At the HSE06 hybrid DFT level, Fe on the B site (Fe$_{\mathrm{B}}$) in BN (F-43m) (charge 0, spin 5/2, about Td symmetry, nucleus: B with 4 N at 1.53 to 1.58 Å, 2.61 Å from the atom with the most spin, mean of 12 alike) (remark: in a test radical the isotropic part was over 25% off the all-electron value) shows an isotropic ¹¹B hyperfine coupling constant of 1.64 MHz and an A$_{dip}$(¹¹B) (A∥ = A$_{iso}$ + 2A_dip) of 1.28 MHz.